First-principles data

formula; theory; ΔE vs. initial structure [eV]
Si: silicon with 2 O and 1 H added, in charge state −1, structure ff28cb; PBEsol; -0.15